[r2SCAN] Mn3Rh4Sn in I4/mmm (remark: metallic, and in good metals electrons carry most of the heat): Pugh's ductility index (B/G) = 1.95, longitudinal acoustic velocity = 5.48 km s⁻¹, sound velocity v_T (shear mode) = 3.03 km s⁻¹, v_m = 3.37 km s⁻¹, Debye temperature (Θ_D) = 410 K, minimum phonon thermal conductivity = 1.1 W m⁻¹ K⁻¹
[r2SCAN] Cm2O2(CN2) in P-3m1: mean net Bader charge per curium atom = 2.10 e, mean atoms-in-molecules (AIM) charge on C = 1.73 e, mean atoms-in-molecules (AIM) charge on O = -1.34 e, mean atoms-in-molecules (AIM) charge on N = -1.63 e
[r2SCAN] TiSn9O20 in C2/m: C46 = 26.3 GPa
[HSE06] Li2VOF4 in Cc: calculated minimum direct band gap = 3.72 eV